DFT results

adsorbed SiH$_{2}$CH$_{3}$ on Mo(110) by rev-vdW-DF2 → shortest Si–Mo bond length between adsorbate and surface 2.54 angstrom, shortest H–Mo bond length between adsorbate and surface 1.86 angstrom, intramolecular C–H bond length of the adsorbed species 1.10 angstrom, intramolecular C–Si bond length of the adsorbed species 1.88 angstrom, intramolecular Si–H bond length of the adsorbed species 1.72 angstrom